Simulation summary

InGa3Se3S (space group P3m1, trigonal), (0001) biaxial strain, ε = -2%; PET-OMat-S+D3(BJ) (machine-learned potential); total energy per atom referenced to zero strain: 6.842 meV atom⁻¹; mean in-plane normal stress in the tension-positive convention: -2.268 GPa